According to scalar-relativistic r2SCAN, an isolated pair of neutral Mn and Ge atoms (lowest electronic state found, spin-unrestricted) has an expectation value of S² (0.25 Å apart) of 0.75, an expectation value of S² (0.3 Å apart) of 0.75, an expectation value of S² (0.35 Å apart) of 0.75, an expectation value of S² (0.4 Å apart) of 0.76, an expectation value of S² (0.45 Å apart) of 0.76 and an expectation value of S² (0.5 Å apart) of 0.76.

At the scalar-relativistic r2SCAN level, an isolated pair of neutral As and In atoms (lowest electronic state found, spin-unrestricted) shows an expectation value of S² (2.2 Å apart) of 2.01 and an expectation value of S² (2.4 Å apart) of 2.02.

According to scalar-relativistic r2SCAN, an isolated pair of neutral La and W atoms (lowest electronic state found, spin-unrestricted) has an expectation value of S² (0.4 Å apart) of 0.76, an expectation value of S² (0.45 Å apart) of 0.76, an expectation value of S² (0.5 Å apart) of 0.76, an expectation value of S² (0.6 Å apart) of 0.76, an expectation value of S² (0.7 Å apart) of 8.77 and an expectation value of S² (0.8 Å apart) of 0.76.

According to scalar-relativistic r2SCAN, an isolated B⁰–Tc⁰ atom pair (lowest-lying state found, unrestricted orbitals) has an expectation value of S² (0.125 Å apart) of 0.00, an expectation value of S² (0.15 Å apart) of 0.00, an expectation value of S² (0.2 Å apart) of 0.00, an expectation value of S² (0.25 Å apart) of 0.00, an expectation value of S² (0.3 Å apart) of 0.00 and an expectation value of S² (0.35 Å apart) of 0.00.

According to scalar-relativistic r2SCAN, an isolated pair of neutral Cd and I atoms (lowest electronic state found, spin-unrestricted) has an expectation value of S² (2.4 Å apart) of 0.75 and an expectation value of S² (2.6 Å apart) of 0.76.

According to scalar-relativistic r2SCAN, an isolated C⁰–Bi⁰ atom pair (lowest-lying state found, unrestricted orbitals) has an expectation value of S² (0.2 Å apart) of 0.76, an expectation value of S² (0.25 Å apart) of 0.76, an expectation value of S² (0.3 Å apart) of 0.75, an expectation value of S² (0.35 Å apart) of 0.75, an expectation value of S² (0.4 Å apart) of 0.75 and an expectation value of S² (0.45 Å apart) of 0.75.

At the scalar-relativistic r2SCAN level, an isolated Ge⁰–La⁰ atom pair (lowest-lying state found, unrestricted orbitals) shows an expectation value of S² (2.2 Å apart) of 0.76 and an expectation value of S² (2.4 Å apart) of 0.77.

At the scalar-relativistic r2SCAN level, an isolated Lu⁰–Hf⁰ atom pair (lowest-lying state found, unrestricted orbitals) shows an expectation value of S² (0.4 Å apart) of 0.99, an expectation value of S² (0.45 Å apart) of 1.76, an expectation value of S² (0.5 Å apart) of 0.76, an expectation value of S² (0.6 Å apart) of 0.76, an expectation value of S² (0.7 Å apart) of 0.75 and an expectation value of S² (0.8 Å apart) of 3.76.